First-principles data

When V2TcOs(331) surface in Fm-3m is calculated with r²SCAN, the surface formation energy is 3.26 J/m2.